- ScRb$_2$CsF$_6$ [Fm-3m, no. 225]: DFT (PBEsol) average volume per atom 21.4 Å3/atom
- Sc4BBr3Cl2 [C2/m]: DFT (r2SCAN) average volume per atom 22.7 Å3/atom
- CaRhZn [Pnma]: DFT (PBEsol) average volume per atom 18.6 Å3/atom
- Pt$_3$Ca$_4$ [R-3m, no. 166]: DFT (PBEsol) average volume per atom 23.1 Å3/atom
- Ag$_3$ScP$_2$O$_8$ [C2/m, no. 12]: SevenNet-l3i5 (machine-learned potential) average volume per atom 13.2 Å3/atom
- CdZnBe$_2$STe$_3$ [C2, no. 5]: hybrid DFT (HSE06) average volume per atom 24.6 Å3/atom
- Co$_4$TaNbTi$_2$Si$_4$ [Pmm2, no. 25]: DFT (PBEsol) average volume per atom 12.9 Å3/atom
- Al$_2$Ga$_2$PAs$_3$ [Pmm2, no. 25]: r²SCAN+D3(BJ) average volume per atom 22.0 Å3/atom